Calculated properties

gallium zinc oxide (amorphous, 1 Ga per 5 Zn), Zn atom (bonded to 4 O; 2.99 Å from the defect) at interstitial H (charge -1; as H on metal; nearest metals Zn at 1.6 Å, Zn at 1.7 Å, Zn at 2.4 Å, Zn at 2.4 Å and Zn at 3.0 Å) | LAK on r²SCAN geometries (remark: such values missed their lab check; a learned potential made the glass; usually not the lowest form at this charge) | quadrupole coupling C_Q of ⁶⁷Zn 27.7 MHz
indium zinc oxide (amorphous, 1 In per 2 Zn), Zn atom (bonded to 4 O at 1.92 to 2.05 Å) (the lower in coupling of 2 such), pristine, quenched model 5 | LAK on r²SCAN geometries (remark: such values missed their lab check; a learned potential made the glass) | quadrupole coupling C_Q of ⁶⁷Zn -24.2 MHz
gallium zinc oxide (amorphous, 1 Ga per 2 Zn), Zn atom (with a share of the trapped electrons; neighbours O at 2.01, 2.02, 2.10 and 2.45 Å; nearest metal Zn at 2.61 Å; 1.61 Å from the defect) at an O vacancy (charge 0; the missing O was bonded to 4 Zn; nearest metals Zn at 1.5 Å, Zn at 1.6 Å, Zn at 1.9 Å, Zn at 2.2 Å and Zn at 3.1 Å) | DFT-r2SCAN (remark: such values missed their lab check; a learned potential made the glass) | quadrupole coupling C_Q of ⁶⁷Zn 26.4 MHz | field-gradient asymmetry η 0.25
indium zinc oxide (amorphous, 1 In per 5 Zn), Zn atom (bonded to 4 O; 3.90 Å from the defect) at an O vacancy with one H 4.0 Å away (charge -1; as H on metal; the missing O was bonded to 4 Zn; the metals nearest to the vacant site are In at 1.9 Å, Zn at 2.0 Å, Zn at 2.0 Å, Zn at 2.0 Å and In at 3.2 Å) | DFT-r2SCAN (remark: such values missed their lab check; a learned potential made the glass; it may ionize in a larger cell; metals trap two of the electrons, and in HSE06 such forms are almost never as stable as charge +1) | quadrupole coupling C_Q of ⁶⁷Zn 32.9 MHz | field-gradient asymmetry η 0.08
amorphous InGaZnO_x (In/Ga/Zn molar ratio 2/1/3), Zn atom (bonded to 3 O and 1 H; to 4 O without the defect; 1.68 Å from the defect) at an O vacancy holding two H (charge 0; as two H on metals; the missing O was bonded to 1 Ga and 3 Zn; nearest metals Zn at 1.9 Å, Zn at 2.0 Å, Zn at 2.5 Å, Ga at 3.2 Å and Zn at 3.3 Å) | DFT-r2SCAN (remark: such values missed their lab check; a learned potential made the glass) | quadrupole coupling C_Q of ⁶⁷Zn 11.8 MHz | field-gradient asymmetry η 0.14
amorphous In-Zn oxide (In:Zn = 1:3), Zn atom (bonded to 3 O; to 4 O without the defect; 2.48 Å from the defect) at an O vacancy (charge 0; the missing O was bonded to 1 In and 3 Zn; nearest metals In at 1.7 Å, Zn at 1.8 Å, Zn at 2.1 Å, Zn at 2.5 Å and In at 3.3 Å) | HSE06 on r²SCAN geometries (remark: such values missed their lab check; a learned potential made the glass; it may ionize in a larger cell) | quadrupole coupling C_Q of ⁶⁷Zn 54.6 MHz
gallium zinc oxide (amorphous, 2 Ga per 1 Zn), Zn atom (bonded to 4 O; 3.37 Å from the defect) at an O vacancy holding one H (charge -1; as H on metal; the missing O was bonded to 2 Ga and 1 Zn; nearest metals Ga at 1.6 Å, Zn at 1.8 Å, Ga at 3.1 Å, Zn at 3.4 Å and Ga at 3.5 Å) | HSE06 on r²SCAN geometries (remark: such values missed their lab check; a learned potential made the glass; metals trap two of the electrons) | quadrupole coupling C_Q of ⁶⁷Zn 30.5 MHz
indium zinc oxide (amorphous, 2 In per 1 Zn), Zn atom (bonded to 4 O; 2.25 Å from the defect) at an O vacancy (charge +2; the missing O was bonded to 2 In and 2 Zn; nearest metals Zn at 2.0 Å, In at 2.2 Å, Zn at 2.3 Å, In at 2.4 Å and In at 3.6 Å) | LAK on r²SCAN geometries (remark: such values missed their lab check; a learned potential made the glass; includes a lasting rearrangement of the glass) | quadrupole coupling C_Q of ⁶⁷Zn -19.7 MHz
amorphous InGaZnO_x (In/Ga/Zn molar ratio 1/3/6), Zn atom (bonded to 4 O; 3.60 Å from the defect) at an O vacancy (charge 0; the missing O was bonded to 2 Ga and 1 Zn; nearest metals Ga at 1.0 Å, Ga at 2.0 Å, Zn at 2.4 Å, Zn at 3.1 Å and Zn at 3.6 Å) | HSE06 on r²SCAN geometries (remark: such values missed their lab check; a learned potential made the glass; the sign means little, as η is near 1) | quadrupole coupling C_Q of ⁶⁷Zn 16.8 MHz
amorphous InGaZnO4 of low density (4.75 g/cm³), Zn atom (bonded to 4 O; 2.40 Å from the defect) at two interstitial H from a split H2 (charge 0; as one H on metal and a hydroxyl; the metals nearest to either H are In at 1.7 Å, Zn at 2.4 Å, Zn at 2.4 Å, In at 2.8 Å and Zn at 3.4 Å) | DFT-r2SCAN (remark: such values missed their lab check; a learned potential made the glass; the structure isn't a minimum in HSE06; the sign means little, as η is near 1) | quadrupole coupling C_Q of ⁶⁷Zn -14.4 MHz | field-gradient asymmetry η 0.99